Task: estimate the r2SCAN result for substitutional Pb on the In site (Pb_In) in orthorhombic ordered In₀.₁₂₅Al₀.₈₇₅As [Pmm2, No. 25] (on 1 of 4 sublattice sites).
Answer: unit-cell edge length a 4.053 Å, b-axis length 8.129 Å, c-axis length 11.49 Å, mean distance between the dopant and its 4 nearest neighbours 2.747 Å and relative change in volume per atom 0.646 %

Q: What does r2SCAN give for substitutional Hg on the B site (Hg_B) in cubic BN [F4̄3m, No. 216] (on 1 of 27 sublattice sites)?
A: The unit-cell edge length a is 3.681 Å, the mean distance between the dopant and its 4 nearest neighbours is 1.968 Å and the relative change in volume per atom is 5.778 %.